Simulation summary

Q: What does r2SCAN give for Ge2 Pd6 Si1 (P-62m)?
A: The unscreened Drude plasma frequency ħω_p is 4.72 eV, the lowest of the three principal unscreened plasma energies is 4.47 eV, the lowest-energy plasmon is 15.97 eV, the solar absorptivity of the opaque material is 44 %, the visible light transmission (VLT) through a 10 nm film is 18 % and the width of the hyperbolic frequency range is 0.00 eV.

Q: What does r2SCAN give for P2 Ru4 Y1 (P42/mnm)?
A: The ⟨ε_2^inter⟩ (800–2500 nm) is 40.

Task: estimate the r2SCAN result for Ge1 Na2 O6 Te1 (P-31c).
Answer: effective mass of electrons 0.48 m0

Task: estimate the HSE06 result for Ca1 Cl6 Cs2 Mn1 (Fm-3m).
Answer: highest Mn on-site moment magnitude within atom-centered spheres 4.50 Bohr magnetons